ZnCdSi₂O₆ (space group No. 146), under 10 GPa pressure by PET-MAD-S 1.6 (machine-learned potential) => cell volume per atom 9 Å^3/atom